Computed values

AM05 run on W4Rh5Zn (P4/mmm), (101) surface, 8.2 Å film finished: WF = 4.00 eV
DFT (PBEsol) run on PdCuAl2 (Fm-3m), Ni_Pd center, site fraction 1/8 finished: DOS within ~0.4 eV of EF = 0.208 states/eV per atom